DFT results

BEEF-vdW on rev-vdW-DF2 geometries gives an ordered monolayer of the phosphonic acid C12H11O3P (R-PO(OH)2 → RPO3H* + ½ H2, R = biphenyl-4-yl) on bare Cu(100) surface (coverage 5.26 molecules nm⁻², 2 per surface cell) (remark: this kind of calculation missed its lab check; such changes were mostly too negative; a proton has passed between the heads, so the equation gives their average form) a change in work function on coating of -1.49 eV.
r2SCAN+rVV10 on rev-vdW-DF2 geometries predicts that an ordered monolayer of the carboxylic acid C19H38O2 (R-COOH → RCOO* + H*, R = octadecyl, H* on a surface anion) on bare α-Al$_{2}$O$_{3}$(0001) slab (coverage 5.11 molecules nm⁻², 1 per surface cell) (remark: this kind of calculation missed its lab check; such changes were mostly too negative) has a change in work function on coating (the step in the vacuum level, with no band bending) of -0.38 eV.
rev-vdW-DF2 predicts that an ordered monolayer of the thiol C10H5F17S (R-SH → RS* + ½ H2, R = 1H,1H,2H,2H-perfluorodecyl) on bare Mo(110) surface (coverage 2.86 molecules nm⁻², 1 per surface cell) (remark: this kind of calculation missed its lab check; such changes were mostly too negative) has a change in work function on coating of -0.16 eV.
BEEF-vdW on rev-vdW-DF2 geometries gives an ordered monolayer of the carboxylic acid C12H24O2 (R-COOH → RCOO* + H*, R = undecyl, H* on a surface anion) on pristine ($\bar{1}$11) facet of monoclinic-phase HfO$_{2}$ (coverage 2.29 molecules nm⁻², 1 per surface cell) (remark: this kind of calculation missed its lab check; such changes were mostly too negative) a change in work function on coating (the step in the vacuum level, with no band bending) of -1.38 eV.
rev-vdW-DF2 gives an ordered monolayer of the amine C6H7N (R-NH2 → RNH2*, R = phenyl) on bare W(110) (3.54 molecules per nm², 1 per cell) (remark: this kind of calculation missed its lab check; such changes were mostly too negative) a change in work function on coating of -2.09 eV.
rev-vdW-DF2 predicts that an ordered monolayer of the phosphonic acid C11H25O4P (R-PO(OH)2 → RPO3H* + H*, R = 11-hydroxyundecyl, H* on a surface anion) on adsorbate-free anatase TiO$_{2}$(101) (coverage 2.58 molecules nm⁻², 1 per surface cell) (remark: this kind of calculation missed its lab check; such changes were mostly too negative) has a change in work function on coating (the step in the vacuum level, with no band bending) of -0.79 eV.
r2SCAN+rVV10 on rev-vdW-DF2 geometries predicts that an ordered monolayer of the carboxylic acid C9H18O2 (R-COOH → RCOO* + ½ H2, R = octyl) on bare Ru(0001) surface (coverage 5.29 molecules nm⁻², 1 per surface cell) (remark: this kind of calculation missed its lab check; such changes were mostly too negative) has a change in work function on coating of -1.84 eV.